Calculated properties

With LDA, we obtain for Mn6AlGa (P4/mmm) (remark: doubtful: it includes the strain energy of another functional's geometry) a mixing energy relative to Mn3Ga and Mn3Al in the Pm-3m structure of -46.84 meV/atom.